DFT results

La8O4Se7S in P1, no. 1 by HSE (remark: doubtful: it includes the strain energy of another functional's geometry) → energy of mixing from La2OSe2 and La2OS2 in the P21/c structure 0.048 meV/atom